At the r²SCAN+rVV10 level, a surface Hf atom (bonded to 6 O, and to O and C of the adsorbate; 0.9 Å below the adsorbate-free surface's top heavy atom) beside intact adsorbed CO2 on bare m-HfO2(-111) surface (adsorbed at a surface density of 0.76 × 10¹⁴ per cm²) shows a minimum Hf–O bond length of 2.06 angstrom, a largest bonded Hf–O distance of 2.29 angstrom, a d(Hf–O_ads) of 2.27 angstrom and a d(Hf–C_ads) of 2.52 angstrom.